Compound	Symmetry	Functional	Energy of mixing from Bi and As in the R-3m structure [meV/atom]
Bi7As	R3m	r2SCAN+D3(BJ)	19.67